formula  case  theory  remark  (+1/0) charge transition level above the VBM of 4H-SiC [eV]  (0/-1) charge transition level above the VBM of 4H-SiC [eV]
Si dangling bond bonded to three C atoms near the interface between nitrided SiO2 and the polar faces of 4H-SiC  0.7 Å into the 4H-SiC from interface 1, the Si face, (0001), of 4H-SiC against nitrided SiO2  HISS  one site in one model; the same calculation in HSE06 failed its lab check  1.82  3.31